Computed values

Formula, Functional, Shortest adsorbate-to-substrate Ta–N bond distance [Å], Shortest Ta(adsorbate)–Ta(surface) bond length [Å], Shortest adsorbate-to-substrate C–Ta bond distance [Å], Shortest adsorbate-to-substrate N–Ta bond distance [Å], Longest tantalum-carbon bond length in the adsorbate [Å], Largest C-C bond length inside the adsorbate [Å]
TaCp(NH) adsorbed on N-terminated ε-TaN(10-11), rev-vdW-DF2, 2.06, 2.82, 2.68, 2.15, 2.43, 1.46